Simulation summary

Task: estimate the r2SCAN+rVV10 result for Fe_6/O-TiN(111) (full O layer on the next N sites) (lowest-energy non-flat-lying structure) (remark: an idealized termination).
Answer: min. d(Fe–Fe), intracluster 2.32 angstrom, nearest-neighbor distance to a surface O atom 1.94 angstrom, qB(cluster) 2.38 e, ms of the cluster (Hirshfeld, net) 20.3 μB and adhesion energy relative to the free cluster frozen in its supported geometry (positive = bound) 7.23 eV